Calculated properties

Calculations on a Be-on-Ga substitution paired with a Ge-on-Ga substitution in β-Ga2O3 (C2/m, monoclinic) (charge 0, on the Ga site with 4 O at 1.84 to 1.87 Å, atom: Be with 4 O at 1.64 to 1.78 Å, part of the defect) with PBEsol ΔSCF on r2SCAN geometries (remark: such values missed their lab check, which had only other elements) yield a core-level Be 1s binding-energy shift (relative to Be on Ga's site at charge -1) of 0.55 eV.